| Crystal | System | Functional | Remark | net GPC (Ir, 400 °C) [atoms/nm²] |
|---|---|---|---|---|
| thermal ALD of Ir on Ir(211) from Ir(C2H4)2Cp, then NH3 | doses: 10 Pa for 2 s then 100 Pa for 10 s, with 5 s purges | a mean-field microkinetic model on rev-vdW-DF2 (worse than guessing on published processes) | this model missed its lab check; every site acts as a step edge in the model; the precursor already loosens a ligand as it lands; the model has no sink for the precursor's carbon, so any that stays limits growth; self-limited growth | 2.0 |